Simulation summary

With DD-PBE0 on HSE06 geometries, we obtain for a substitutional S impurity at the O site in monoclinic ZrO₂ (charge +3, spin 1/2, on the O site with 3 Zr at a mean 2.09 Å, about C1 symmetry, nucleus: Zr with 6 O at 2.03 to 2.30 Å and 1 S at 2.98 Å, 2.98 Å from the atom with the most spin) (remark: this charge is never the stable one) an e²qQ/h (⁹¹Zr) of -62.4 MHz and a spin density integrated over the atom's Voronoi cell of 0.025 electrons.

With r²SCAN on HSE06 geometries, we obtain for a complex of a H interstitial defect and a substitutional Y impurity at the Hf site in ordered Hf₀.₅Zr₀.₅O₂ (space group #7) (polar orthorhombic phase, Hf and Zr in alternate (001) planes, charge +1, spin 1/2, about C1 symmetry, nucleus: Zr with 7 O at 2.09 to 2.27 Å, 2.11 Å from the atom with the most spin) an e²qQ/h (⁹¹Zr) of -19.8 MHz and a spin density integrated over the atom's Voronoi cell of -0.011 electrons.